Calculated properties

ordered AlSb0.5As0.5 (space group P-4m2), I_Sb defect, atomically ordered alloy, each species in equilibrium with its pure elemental phase by rev-vdW-DF2 with HSE06 band edges (remark: not checked against measurements) => midgap formation energy 0.93 eV, equilibrium charge state for a mid-gap Fermi level 2 e
amorphous Ga-Zn oxide (Ga:Zn = 1:2), O atom (bonded to 1 Ga and 3 Zn; 3.82 Å from the defect) at interstitial H (charge -1; as a hydroxyl; nearest metals Zn at 2.2 Å, Zn at 2.4 Å, Zn at 2.5 Å, Zn at 2.6 Å and Zn at 2.7 Å) by r²SCAN (remark: not checked against measurements; a learned potential made the glass; metals trap two of the electrons, and in HSE06 such forms are almost never as stable as charge +1; includes a lasting rearrangement of the glass; without the cell's charged background, about 0.2 eV higher per unit of positive charge; with the core hole its sign may differ) => initial-state O 1s binding energy relative to the average for oxygen in the defect-free film -0.23 eV, defect-induced initial-state shift in the O 1s binding energy of the same atom -0.23 eV
short-circuited metal-insulator-metal stack of Rh(110), monoclinic P21/c Hf0.5Zr0.5O2(001) and Rh(110), 8 cation planes thick, ordered alloy, clamped to the polar phase's lattice, twofold axis a along the polar phase's long axis, fcc Rh strained to fit the film, abrupt single-domain model by PBEsol on r²SCAN+rVV10 geometries (remark: not checked against measurements) => relative energy (same capacitor with a polar film = 0) -48 meV per formula unit, contribution of both interfaces and the field to the energy difference from the polar capacitor 0.01 J/m2
a-InGaO (In:Ga = 2:1), O atom (bonded to 2 In and 1 Ga; 3.89 Å from the defect) at an O vacancy holding one H (charge -1; as H on metal; the missing O was bonded to 2 In and 1 Ga; nearest metals Ga at 1.5 Å, In at 2.0 Å, In at 2.6 Å, In at 3.2 Å and Ga at 3.2 Å) by HSE06 on r²SCAN geometries (remark: such values missed their lab check; a learned potential made the glass; it may ionize in a larger cell; metals trap two of the electrons, and in HSE06 such forms are almost never as stable as charge +1) => ¹⁷O QCC (C_Q) 4.28 MHz
cubic BN (F-43m) with Se on 1.56% of the N sites (1.3×10²¹ cm⁻³), periodic array of neutral dopants, at the undoped r2SCAN lattice, no spin-orbit coupling by r²SCAN (remark: not checked against measurements) => height of the Fermi level above the conduction band bottom in the undoped crystal with the same free-electron density and a uniform neutralising background 0.481 eV
CHF3 on hydroxyl-covered β-Ga2O3(010), terminal OH density 5.8 nm⁻², bridging OH density 5.8 nm⁻², intact molecule, surface coverage 0.73 nm^-2 by r²SCAN+rVV10 => energy cost of deforming the surface to its adsorbed geometry 0.07 eV, deformation energy of the adsorbate 0.03 eV, interaction energy (E_int) of the distorted fragments, adsorbate and surface -0.69 eV, nonlocal dispersion contribution to the adsorption energy -0.24 eV, ΔZPE of adsorption 0.02 eV, highest harmonic vibrational frequency of the adsorbate 3126 cm^-1
interstitial C near SiO2 on the (0001)/(000-1) faces of 4H-SiC, model 3, 4.9 Å from interface 1 on the amorphous SiO2 side, Si face (0001) of 4H-SiC, q = +2: 1 O + 1 Si bonds, q = -1: 1 O + 2 Si bonds by HSE06 (remark: one site in one model; this method missed its lab check) => isotropic C-13 hyperfine coupling of the atom with the most spin at charge state +1 275.6 MHz
aqueous ligand substitution [Ti(OH)4(H2O)2] + NH3 → [Ti(NH3)(OH)4(H2O)] + H2O by ωB97M-V/SMD//B3LYP-D4 with no outer waters (remark: not checked against measurements, and ωB97M-V/SMD's mean absolute error on binding constants is 9.3 log units) => log_10 K (25 °C) 3.0, standard Gibbs free energy of reaction at 25 °C -17.1 kJ mol⁻¹
elementary step Ru(dmbd)(CO)3* → Ru(CO)3* + dmbd* on NH-precovered Ru(0001) (3.8 NH/nm²), 1.59 nm² cell, dmbd: 2,3-dimethylbutadiene by r²SCAN+rVV10//rev-vdW-DF2 (remark: the same calculation in rev-vdW-DF2 missed its lab check on clean surfaces' barriers; a ligand is bound by another atom than usual; a lower path may have been missed; only an estimate, as no saddle converged) => ETS − EIS, with the adsorbed reactant as initial state 1.88 eV
O vacancy in amorphous In2O3 (in cells of 150 atoms), site-averaged, EF at the CBM, relative to ½O2 by HSE06 (remark: a learned potential made the glass; not checked against measurements) => formation energy in charge state +2 1.28 eV
amorphous indium gallium zinc oxide with an atomic ratio of In:Ga:Zn = 2:1:1, O atom (bonded to 1 Ga and 3 Zn at 1.90 to 2.32 Å), quenched structure 8, no defects by LAK on r²SCAN geometries (remark: such values missed their lab check; a learned potential made the glass) => ¹⁷O QCC (C_Q) 2.11 MHz
amorphous indium gallium zinc oxide with an atomic ratio of In:Ga:Zn = 2:3:1, O atom (bonded to 1 In, 2 Ga and 1 Zn; 2.60 Å from the defect) at interstitial H (charge -1; as H on metal; nearest metals In at 1.9 Å, In at 1.9 Å, In at 2.8 Å, Ga at 3.0 Å and Ga at 3.1 Å) by r²SCAN (remark: such values missed their lab check; a learned potential made the glass; usually not the lowest form at this charge; includes a lasting rearrangement of the glass) => ¹⁷O QCC (C_Q) -2.16 MHz, asymmetry parameter of the nuclear quadrupole interaction 0.29